DFT results

triclinic C₉H₇NaO₇ (space group No. 2), CB electrons / HSE06 + spin-orbit coupling (remark: The electrons are so heavy that they may hop rather than move in bands, which the calculation assumes) / (PF/τ)_max (300 K): 4.4 ×10¹⁰ W/(m K² s) / (PF/τ)_max (600 K): 4.4 ×10¹⁰ W/(m K² s) / (PF/τ)_max (900 K): 4.3 ×10¹⁰ W/(m K² s)